DFT results

compound & case & functional & remark & result \\
\hline
elementary step Si3H8* → SiH3SiH2SiH2* + H* on NiSi2(111) (Si termination) with CO pre-adsorbed at 7.8 per nm² & 1.15 nm² cell & harmonic transition-state theory on RPBE//rev-vdW-DF2 & the layer has a lower arrangement that the search missed; the surface itself rearranges; counts from the reactant's rearranged layer; the top may be too high, as its layer is in a higher form than the reactant's; the layer is metastable; any barrier to entering the layer is left out & log10 of the reactive uptake coefficient at 300 °C, excluding site blocking by the layer -19.9 \\
Si3H8* → SiH3SiHSiH3* + H* on Si-terminated PtSi(011) (b < a < c) with 5.1 F nm⁻² preadsorbed & 1.58 nm² cell & harmonic transition-state theory on r2SCAN+rVV10//rev-vdW-DF2 & the same calculation in rev-vdW-DF2 missed its lab check on clean surfaces' barriers; any barrier to entering the layer is left out & log10 of the reactive uptake coefficient at 300 °C, excluding site blocking by the layer -3.4 \\
reaction CO* → C* + O* on Si-terminated NbSi2(10-12) precovered with 11.7 O per nm² & 1.53 nm² cell & harmonic transition-state theory on rev-vdW-DF2 & this method missed its lab check on clean surfaces' barriers; the layer has a lower arrangement that the search missed; the surface itself rearranges; may include a further rebuilding of the surface; any barrier to entering the layer is left out & log10 of the reactive uptake coefficient at 300 °C, excluding site blocking by the layer 0.0 \\
the reaction H2* → 2 H* on Ru/Si-terminated CsCl-type RuSi(110) precovered with 8.2 Cl per nm² & 0.97 nm² cell & harmonic transition-state theory on rev-vdW-DF2 & this method missed its lab check on clean surfaces' barriers; the layer has a lower arrangement that the search missed; the surface itself rearranges; the search may have missed a lower arrangement of the layer & log10 of the reactive uptake coefficient at 300 °C, excluding site blocking by the layer -7.0 \\
reaction Ir(CH2CHCHCH2)(Cp)* → Ir(CH2CHCHCH2)* + (Cp)* on Ir(111) precovered with 1.9 (Cp) per nm² & 1.61 nm² cell & harmonic transition-state theory on rev-vdW-DF2 & this method missed its lab check on clean surfaces' barriers; the layer has a lower arrangement that the search missed; any barrier to entering the layer is left out; DFT didn't follow the whole path; may be too fast, as any rise to the separated fragments isn't counted & log10 of the reactive uptake coefficient at 300 °C, excluding site blocking by the layer -5.8 \\
breakdown of Mo(PF3)6* into Mo(PF3)5* and PF3* on an Mo(110) surface carrying a preadsorbed I layer of 3.4 atoms per nm² & 1.75 nm² cell & harmonic transition-state theory on r2SCAN+rVV10//rev-vdW-DF2 & the same calculation in rev-vdW-DF2 missed its lab check on clean surfaces' barriers; the barrier may be too high, as the path starts above the reactants' lowest state; only an estimate, as no saddle converged & log10 of the reactive uptake coefficient at 300 °C, excluding site blocking by the layer -13.5 \\
reaction Ru(C6H6)(chd)* → Ru(cyclo[CH2CHCHCHCHCH])(C6H6)* + H* on Ru(10-15) precovered with 5.9 CO per nm² & 1.69 nm² cell, chd: 1,3-cyclohexadiene & harmonic transition-state theory on optB88-vdW//rev-vdW-DF2 & the same calculation in rev-vdW-DF2 missed its lab check on clean surfaces' barriers; any barrier to entering the layer is left out; may be too fast, as any rise to the separated fragments isn't counted & log10 of the reactive uptake coefficient at 300 °C, excluding site blocking by the layer 0.0 \\
the reaction Rh(cod)(Cp)* → Rh(cod)* + (Cp)* on Rh(211) precovered with 7.9 NH per nm² & 1.78 nm² cell, cod: 1,5-cyclooctadiene & harmonic transition-state theory on RPBE//rev-vdW-DF2 & may be too fast, as any rise to the separated fragments isn't counted & log10 of the reactive uptake coefficient at 300 °C, excluding site blocking by the layer -41.6 \\
reaction Ni(tmeda)Cl2* → NiCl2* + tmeda* on Ni/Si-terminated NiSi(111) precovered with 5.2 Cl per nm² & 1.54 nm² cell, tmeda: tetramethylethylenediamine & harmonic transition-state theory on optB88-vdW//rev-vdW-DF2 & the same calculation in rev-vdW-DF2 missed its lab check on clean surfaces' barriers; the layer rearranges into a higher form than its reference, and a lower one may exist; the search may have missed a lower arrangement of the layer; the path may rise further; any barrier to entering the layer is left out; only an estimate, as no saddle converged; may be too fast, as any rise to the separated fragments isn't counted & log10 of the reactive uptake coefficient at 300 °C, excluding site blocking by the layer 0.0 \\
surface reaction SiH3N(CH3)2(a) → N(CH3)2(a) + SiH3(a) on Si-terminated Mo3Si(110) with I preadsorbed at 5.9 atoms nm⁻² & 1.35 nm² cell & harmonic transition-state theory on RPBE//rev-vdW-DF2 & the layer rearranges into a higher form than its reference, and a lower one may exist; may be too fast, as any rise to the separated fragments isn't counted & log10 of the reactive uptake coefficient at 300 °C, excluding site blocking by the layer -39.4 \\
elementary step SiH4* → SiH3* + H* on the Si termination of tetragonal WSi2(112) at 18.5 nm⁻² W precoverage & 1.24 nm² cell & harmonic transition-state theory on RPBE//rev-vdW-DF2 & the surface itself rearranges; the layer rearranges into a higher form than its reference, and a lower one may exist; the layer is metastable; only an estimate, as no saddle converged & common logarithm of the reaction probability per molecule striking the surface from the gas at 300 °C 0.0 \\
reaction AlCpI2* → AlCpI* + I* on Al/Co-terminated CoAl(110) & - & harmonic transition-state theory on rev-vdW-DF2 & this method missed its lab check on barriers; close to its periodic image, so may depend on the cell's size & common logarithm of the reaction probability per molecule striking the surface from the gas at 300 °C 0.0 \\
the reaction AlH(CH3)2* → Al(CH3)2* + H* on Al-terminated θ-CuAl2(001) precovered with 6.8 I per nm² & 1.46 nm² cell & harmonic transition-state theory on r2SCAN+rVV10//rev-vdW-DF2 & the same calculation in rev-vdW-DF2 missed its lab check on clean surfaces' barriers; the surface itself rearranges; the layer rearranges into a higher form than its reference, and a lower one may exist; any barrier to entering the layer is left out & log10 of the reactive uptake coefficient at 300 °C, excluding site blocking by the layer -2.9 \\
reaction AlCl* → Al* + Cl* on Al/Rh-terminated RhAl(110) precovered with 5.9 Cl per nm² & 1.01 nm² cell & harmonic transition-state theory on rev-vdW-DF2 & this method missed its lab check on clean surfaces' barriers; any barrier to entering the layer is left out; only an estimate, as no saddle converged & log10 of the reactive uptake coefficient at 300 °C, excluding site blocking by the layer 0.0 \\
reaction Ti(N(CH3)2)2Cl2* → Ti(CH3NCH2)(N(CH3)2)Cl2* + H* on Si-terminated C54-TiSi2(111) precovered with 8.8 Si per nm² & 1.36 nm² cell & harmonic transition-state theory on RPBE//rev-vdW-DF2 & may be too fast, as any rise to the separated fragments isn't counted & common logarithm of the reaction probability per molecule striking the surface from the gas at 300 °C -18.5 \\
reaction Sc(Me-amd)3* → Sc(CH3NC(CH3)NCH2)(Me-amd)2* + H* on Al/Sc-terminated Al3Sc(111) precovered with 2.0 Me-amd per nm² & 2.03 nm² cell, Me-amd: N,N'-dimethylacetamidinate & harmonic transition-state theory on r2SCAN+rVV10//rev-vdW-DF2 & the same calculation in rev-vdW-DF2 missed its lab check on clean surfaces' barriers; the layer rearranges into a higher form than its reference, and a lower one may exist; any barrier to entering the layer is left out; may be too fast, as any rise to the separated fragments isn't counted & log10 of the reactive uptake coefficient at 300 °C, excluding site blocking by the layer -12.3 \\
H2* → 2 H* on aluminum-terminated Al3Ti(110) precovered with 8.6 iodine atoms per square nanometre & 1.4 nm² cell & harmonic transition-state theory on rev-vdW-DF2 & this method missed its lab check on clean surfaces' barriers; the layer has a lower arrangement that the search missed; the surface itself rearranges; counts from the reactant's rearranged layer; the top may be too high, as its layer is in a higher form than the reactant's; the search may have missed a lower arrangement of the layer; may include a further rebuilding of the surface; a lower path may have been missed; DFT didn't follow the whole path & log10 of the reactive uptake coefficient at 300 °C, excluding site blocking by the layer -13.7 \\
the reaction Ni(tmeda)Cl2* → NiCl2* + tmeda* on Al/Ni-terminated NiAl(110) precovered with 7.3 CH3 per nm² & 1.64 nm² cell, tmeda: tetramethylethylenediamine & harmonic transition-state theory on optB88-vdW//rev-vdW-DF2 & the same calculation in rev-vdW-DF2 missed its lab check on clean surfaces' barriers; any barrier to entering the layer is left out; DFT didn't follow the whole path; may be too fast, as any rise to the separated fragments isn't counted & log10 of the reactive uptake coefficient at 300 °C, excluding site blocking by the layer -0.5 \\
reaction Mo(N(CH3)2)4* → Mo(CH3NCH2)(N(CH3)2)3* + H* on Si-terminated tetragonal MoSi2(112) precovered with 6.1 Cl per nm² & 1.65 nm² cell & harmonic transition-state theory on r2SCAN+rVV10//rev-vdW-DF2 & the same calculation in rev-vdW-DF2 missed its lab check on clean surfaces' barriers; the surface itself rearranges; the layer rearranges into a higher form than its reference, and a lower one may exist; the search may have missed a lower arrangement of the layer; may include a further rebuilding of the surface; any barrier to entering the layer is left out; may be too fast, as any rise to the separated fragments isn't counted & log10 of the reactive uptake coefficient at 300 °C, excluding site blocking by the layer -3.4 \\
reaction Ru(C6H6)(chd)* → Ru(cyclo[CCHCHCHCHCH])(chd)* + H* on Al/Ru-terminated RuAl(110) & chd: 1,3-cyclohexadiene & harmonic transition-state theory on RPBE//rev-vdW-DF2 & - & common logarithm of the reaction probability per molecule striking the surface from the gas at 300 °C -11.1 \\
the reaction SiH3CH3* → SiH2CH3* + H* on Si-terminated TaSi2(10-12) precovered with 7.9 CH3 per nm² & 1.53 nm² cell & harmonic transition-state theory on RPBE//rev-vdW-DF2 & the layer has a lower arrangement that the search missed; the surface itself rearranges; counts from the reactant's rearranged layer; the top may be too high, as its layer is in a higher form than the reactant's; only an estimate, as no saddle converged & log10 of the reactive uptake coefficient at 300 °C, excluding site blocking by the layer -14.6 \\
reaction Co(acac)2* → Co(CH3C(O)CHC(CH2)O)(acac)* + H* on Si-terminated CoSi2(111) precovered with 2.7 N(CH3)2 per nm² & 1.49 nm² cell, acac: acetylacetonate & harmonic transition-state theory on RPBE//rev-vdW-DF2 & may be too fast, as any rise to the separated fragments isn't counted & log10 of the reactive uptake coefficient at 300 °C, excluding site blocking by the layer -26.3 \\